Computed values

DFT (r2SCAN) gives SnIrNiLaP (P4/nmm) a calculated energy gap including spin-orbit interaction of 0.00 eV.

DFT (r2SCAN) gives Pt5Pd4Mg4 (I4/m) a calculated energy gap including spin-orbit interaction of 0.00 eV.

DFT (r2SCAN) gives GaPtSc2 (P4/mmm) a calculated energy gap including spin-orbit interaction of 0.00 eV.

hybrid DFT (HSE06) predicts that SnCu2P2 (P-3m1) has a calculated energy gap including spin-orbit interaction of 0.00 eV.

DFT (r2SCAN) gives PdNi2Hf2 (P4/mbm) a calculated energy gap including spin-orbit interaction of 0.00 eV.

DFT (r2SCAN) gives Al3Cu2FeZr2Hf (Amm2) a calculated energy gap including spin-orbit interaction of 0.00 eV.

hybrid DFT (HSE06) predicts that Zr2N2Te (P63/mmc) has a calculated energy gap including spin-orbit interaction of 0.00 eV.

DFT (r2SCAN) gives SnY3CN (P-3m1) a calculated energy gap including spin-orbit interaction of 0.00 eV.